Computed values

Calculations on Ba2Ga4Te5Se3 [Pm] with DFT (PBEsol) yield a hole mass (harmonic mean over directions) of 0.618 m_e, a shear modulus (Hill average) of 14.09 GPa, a Young's modulus (Hill average) of 35.73 GPa, a highest zone-centre vibration of the computed cell of 255.6 cm⁻¹, an energy of mixing from BaGa2Te4 and BaGa2Se4 in the Cccm structure of 11.95 meV/atom and a Poisson's ratio (Hill average) of 0.268.
Calculations on PtCu2Ni3 [C2/m, No. 12] with HSE06 hybrid DFT (remark: doubtful) yield an energy of formation of -0.14 eV per atom.
With r²SCANh, we obtain for MgAs2P2 [P21/c, No. 14] a computed band gap of 0.88 eV.
Calculations on Nb2Ti2N3 [C2/m, No. 12] with WC (remark: doubtful: it includes the strain energy of another functional's geometry) yield an energy of formation of -1.48 eV per atom.
With HISS, we obtain for Hf4N [Cmmm] (on the lattice of Ti4N) (remark: without LO-TO splitting) a top optical phonon of 731 cm⁻¹.
With LAK, we obtain for SnV [I4/mmm, No. 139] a volume of 20.0 Å³ per atom.
With r2SCAN meta-GGA, we obtain for Bi4Ir4TeSe3 [R3, No. 146] a volume of 21.9 Å³ per atom.
Calculations on Al3Ag [Cmcm, No. 63] with r2SCAN meta-GGA yield a density of states within about 0.2 eV of the Fermi level of 0.351 states/eV per atom.
Calculations on GaIn3Y4Se2 [Pm, No. 6] with DFT-LDA yield a density of states within about 0.4 eV of the Fermi level of 0.264 states/eV per atom.
With DFT (PBEsol), we obtain for Pd2ZrCeSb2 [P-3m1, No. 164] (remark: not the ground state) a net moment of 0.09 μB per atom.
With DFT (PBEsol), we obtain for PtZn5V2 [C222, No. 21] (remark: without LO-TO splitting) a top optical phonon of 258 cm⁻¹.
With r2SCAN meta-GGA, we obtain for fcc platinum (under uniaxial strain of +1% in the [001] direction) a resistivity times mean free path, ρλ (in the basal plane) of 3.556 10⁻¹⁶ Ω m², a resistivity times mean free path, ρλ (along c) of 3.635 10⁻¹⁶ Ω m², an energy relative to the unstrained cell of 0.644 meV/atom and a uniaxial stress, positive in tension of 1.412 GPa.
Calculations on elemental nitrogen [Cmcm, No. 63] (under uniaxial strain of +3% in the [010] direction) with HSE06+D3 (remark: doubtful: two programs disagree under rev-vdW-DF2) yield a volume of 21.6 Å³ per atom.
With PET-OMat-S (machine-learned potential), we obtain for half-Heusler TaFeSb [F-43m] (+2.4% biaxial strain in the (111) plane) an energy relative to the unstrained cell of 15.56 meV/atom and a mean in-plane stress, positive in tension of 5.918 GPa.
With vdW-DF3-opt2, we obtain for InSrCsCl6 [P312, No. 149] a volume of 35.4 Å³ per atom.
Calculations on Al4PAs2Sb [P-42m, No. 111] with r2SCAN meta-GGA yield a lattice constant a of 5.753 Å, a lattice constant c of 5.748 Å, a density of 3.583 g/cm³, a mean distance to the nearest neighbour of 2.455 Å, a shortest distance from Al to its first shell of neighbours of 2.417 Å and a longest distance from Al to its first shell of neighbours of 2.597 Å.